TaP (Cmcm), (001) in-plane biaxial strain of +2%, no out-of-plane cell relaxation by DFT-PBEsol => density of electronic states g(E) within roughly 0.2 eV on either side of the Fermi level 0.474 states/eV per atom, mean Fermi speed 4.930 10⁵ m/s, E(ε) − E(0) 16.13 meV per atom, average in-plane stress (tensile positive) 8.207 GPa